monoclinic AgAuI4 [C2/m] by r²SCAN+D3(BJ) → calculated band gap Eg 0.00 eV
orthorhombic Nb2MoO8 [Cmm2], at 5 GPa by DD-RSH-CAM → calculated band gap Eg 3.20 eV
cubic LaC2 [Fm-3m] by HSEsol → calculated band gap Eg 0.00 eV; vs experiment: LaC2 (tI6 (CaC2 type), I4/mmm): band gap 0 eV (a metal, no gap)
triclinic ordered Mg0.5Cd0.5Te0.375S0.125Se0.5 [P1], on the lattice of Mg4Pb4Te3SSe4 by DFT-HSE06 → calculated band gap Eg 1.63 eV
monoclinic Ca2NbN3 [C2/c], -1% biaxial strain in the (010) plane by vdW-DF-cx → calculated band gap Eg 2.24 eV
hexagonal PtMo2Se2Te4 [P-6m2] by r²SCAN+rVV10 → calculated band gap Eg 0.00 eV
rhombohedral ZnGeS3 [R-3] by N12-SX → calculated band gap Eg 2.06 eV
rhombohedral Ga2Al5P7 [R3m], -2% uniaxial strain along [11-20] by DFT-PBEsol → calculated band gap Eg 1.19 eV
tetragonal TaNb2Si2 [P4/mbm] by DFT-r2SCAN → calculated band gap Eg 0.00 eV
hexagonal Ta3ReS8 [P-6m2], +4.5% biaxial strain in the (0001) plane by rev-vdW-DF2 → calculated band gap Eg 0.00 eV
orthorhombic ordered In0.75Ga0.25As0.5Sb0.5 [Amm2], +2% biaxial strain in the (010) plane by DFT-r2SCAN → calculated band gap Eg 0.00 eV
monoclinic NaSbO2 [C2/c] by DFT-HSE06 (remark: doubtful: it relaxed to a cell whose proportions differ from the given one's by over 8%) → calculated band gap Eg 2.51 eV
rhombohedral AgBiTe2 [R3m] by GW (G0W0@HSE06) → calculated band gap Eg 0.86 eV; vs experiment: AgBiTe2 (rocksalt (B1), Fm-3m): band gap 0.3 eV
tetragonal Co4Ga [I4/m], spins ferromagnetic by DFT-HSE06 → calculated band gap Eg 0.00 eV
SeO3 [Cmcm], at 1 GPa by HSE06+D3 → calculated band gap Eg 4.09 eV
orthorhombic ordered SrHf0.5Zr0.5F6 [C222], on the lattice of Ba2HfZrF12 by PBE0-1/3 → calculated band gap Eg 10.44 eV
monoclinic C10H6O6 [C2/c] by HSE06+D3(BJ) → calculated band gap Eg 3.51 eV
rhombohedral CaGdPTe [R3m] by DFT-HSE06 → calculated band gap Eg 0.85 eV
EuNi2Sb2 [I4/mmm] by DFT-HSE06 → calculated band gap Eg 0.00 eV
rhombohedral Co2Cu5Al [R-3m], +1.5% uniaxial strain along [0001] by PBEsol+DMFT → calculated band gap Eg 0.00 eV
orthorhombic Pb2CdSnTe4 [Cccm], +0.8% uniaxial strain along [100] by DFT-HSE06 → calculated band gap Eg 0.00 eV
cubic LaFe3O4 [Pm-3n], on the lattice of LaAg3O4 by DFT-HSE06 → calculated band gap Eg 0.00 eV
orthorhombic C4H12Si [Pnma] by HSE06+D3 → calculated band gap Eg 7.20 eV
rhombohedral ordered Mg0.5Zn0.5HfPt2 [R-3m], -1.2% uniaxial strain along [0001] by DFT-PBEsol → calculated band gap Eg 0.00 eV